Simulation summary

1. an O vacancy near the interface of amorphous Al2O3 on amorphous InGaZn4O7, 1.0 Å into the amorphous InGaZn4O7 from interface 1: HISS (remark: one site in one model; shallow levels aren't counted; a lower structure may be missing) stable charge state at the VBM of amorphous InGaZn4O7 2 e, charge state of lowest formation energy at the conduction band minimum of amorphous InGaZn4O7 0.00 e